## Pt1 Ta8 (space group I4/mmm), (100) facet, 9.6 Å thick
PET-OMat-S (machine-learned potential) results
surface energy: 2.99 J/m2

## β-Si$_3$N$_4$ (space group P6$_3$/m), Nb$_\text{Si}$ center, 1/18 substitution
DSH results
remark: doubtful
calculated widest gap near the Fermi level: 3.305 eV
expt.: undoped Si3N4 (amorphous): band gap 5.0 eV (approximate value)

## Pt5 Se9 Te1 (space group P3m1), Te$_\text{i}$[0] center, 45-site supercell
OFR2 results
density of states within about 0.4 eV of the Fermi level: 0.273 states/eV per atom

## Ge1 Ir1 La1 (space group P2$_1$3), (001) facet, 12.9 Å thick
MS-PBEl results
remark: doubtful: it includes the strain energy of another functional's geometry
surface energy: 1.27 J/m2

## Al3 Co1 Ni1 Pt1 Zr3 (space group P3), V$_\text{Al}$[0] center, 27-site supercell
r²SCAN results
mean outward shift of the defect site's first shell of neighbours: -0.031 Å
largest shift of a host atom: 0.244 Å

## Co3 Fe1 Ni2 (space group P3m1), (11$\bar{2}$0) facet, 7.4 Å thick
r²SCAN results
net moment: 1.68 μB/atom

## TiMo3Te8 (space group Pmm2), neutral Mo-on-Te antisite (site 4 of 4), 24-atom cell, from the pure elements
MS-B86bl results
remark: doubtful: it includes the strain energy of another functional's geometry
defect formation energy: 4.18 eV

## Na3LiC2O6 (space group P-6m2)
G0W0+BSE results
binding energy of the lowest direct exciton: 1.759 eV
refractive index at 589 nm with excitons: 1.521